According to r2SCAN meta-GGA, a (10-11)-oriented surface of NiAs-type CuSn (Sn termination above Cu and, on the other side, Cu termination above Sn) has an average surface energy of the two slab faces of 0.99 J/m² and an isotropic part of the mean tensile surface stress of 0.4 N/m.
According to r2SCAN meta-GGA, a (100)-oriented surface of In3La12Mg (No. 123) (8 La termination above La4MgIn3 and, on the other side, La4MgIn3 termination above 8 La) has an average surface energy of the two slab faces of 0.80 J/m² and an isotropic part of the mean tensile surface stress of 1.0 N/m.